DFT results

compound & space group & theory & birefringence Δn & refractive index & expt. \\
\hline
orthorhombic ordered Mg$_{0.4}$Zn$_{0.6}$Se$_{0.2}$S$_{0.8}$ & Cmc2$_1$ & r2SCAN, of the electrons alone, at long wavelengths & 0.050 & 2.195 & - \\
K3Lu(PO4)2 & P-3 & r2SCAN0, of the electrons alone, at long wavelengths & 0.026 & 1.573 & - \\
tetragonal Ag$_2$BaGeS$_4$ & I-42m & HSE06, of the electrons alone, at long wavelengths & 0.182 & 2.350 & - \\
tetragonal ordered MgTe$_{0.75}$Se$_{0.25}$ & P-4m2 & HSE06, of the electrons alone, at long wavelengths & 0.005 & 2.188 & - \\
Zn2VN3 & Cmc21 & r2SCAN, of the electrons alone, at long wavelengths & 0.135 & 2.842 & - \\
tetragonal perovskite barium titanium oxide & - & HSE06, of the electrons alone, at long wavelengths & 0.114 & 2.216 & size of the birefringence = 0.07 (single crystal), refractive index = 2.365 (at 546 nm) \\
cubic Si$_3$As$_4$ & P-43m & r2SCANh, of the electrons alone, at long wavelengths & 0.000 & 3.504 & - \\
CuPt-type In$_{0.5}$Ga$_{0.5}$As & - & HSEsol, of the electrons alone, at long wavelengths & 0.028 & 3.431 & - \\